DFT results

Formula; Case; Functional; Remark; Result
additional S atom in a-MoN; in one cell, at the most stable site, with nearby atoms Mo 2.39, Mo 2.44, Mo 2.52, Mo 2.54, Mo 2.60, N 2.73, Mo 2.77, Mo 2.90 Å away, without zero-point energy; PBEsol on rescaled r2SCAN geometries; "not checked against measurements; a most stable site has a host atom moved to another place, and a lower one may have been missed; a learned potential made the glass"; lowest site solution energy per atom referenced to gaseous S2 in its triplet state -1.26 eV
additional S atom in a-Ta36Si14N50; single-cell value, strongest binding site, Ta neighbor distances 2.43/2.48/2.50/2.64 Å, w/o ZPE; r²SCAN; "not checked against measurements; a most stable site has a host atom moved to another place, and a lower one may have been missed; a learned potential made the glass"; lowest site solution energy per atom referenced to gaseous S2 in its triplet state -2.38 eV
additional Cl atom in a-Ru80P20; one periodic cell, energetically preferred site, d(Ru) = 2.34, 2.37, 2.40, 2.54, 2.62, 2.98 Å, ZPE-uncorrected; RPBE on rescaled r2SCAN geometries; "not checked against measurements; a site's energy may be too low, if the glass itself settled; a most stable site has a host atom moved to another place, and a lower one may have been missed; a learned potential made the glass"; ΔE_sol per atom from Cl2(g) at the lowest-energy site 1.80 eV
additional Br atom in a-Ru50Ta50; in one cell, at the most stable site, with nearby atoms Ru 2.56, Ta 2.60, Ta 2.66, Ta 2.69, Ru 2.80, Ru 2.84, Ta 2.84, Ta 3.06 Å away, without zero-point energy; r²SCAN; "not checked against measurements; a most stable site has a host atom moved to another place, and a lower one may have been missed; a learned potential made the glass"; ΔE_sol per atom from Br2(g) at the lowest-energy site 1.95 eV
additional O atom in a-Hf41Si11N48; single-cell value, strongest binding site, Hf neighbor distances 2.05/2.05/2.18 Å, w/o ZPE; RPBE on rescaled r2SCAN geometries; "not checked against measurements; a most stable site has a host atom moved to another place, and a lower one may have been missed; a learned potential made the glass"; lowest site solution energy per atom referenced to gaseous O2 in its triplet state -4.70 eV
additional He atom in a-WN; in one cell, at the most stable site, with nearby atoms N 2.18, N 2.20, N 2.40, W 2.68, W 2.81, W 2.93, W 3.00, W 3.01, W 3.07, W 3.10, W 3.28, W 3.40 Å away, without zero-point energy; PBEsol on rescaled r2SCAN geometries; "not checked against measurements; a learned potential made the glass"; solution energy at the most stable site per atom, from He gas 0.80 eV
additional C atom in a-W36Si14N50; average over simulation cells, zero-point energy not included; r²SCAN; "not checked against measurements; a cell of the glass isn't fully settled; a most stable site has a host atom moved to another place, and a lower one may have been missed; the glass itself settled at a site, which makes this unsure; a learned potential made the glass"; lowest-energy-site solution energy per atom vs. diamond -0.17 eV
additional C atom in a-TaC; average over simulation cells, zero-point energy not included; RPBE on rescaled r2SCAN geometries; "not checked against measurements; the glass itself settled at a site, which makes this unsure; a cell of the glass isn't fully settled; a most stable site has a host atom moved to another place, and a lower one may have been missed; a learned potential made the glass"; lowest-energy-site solution energy per atom vs. diamond -0.30 eV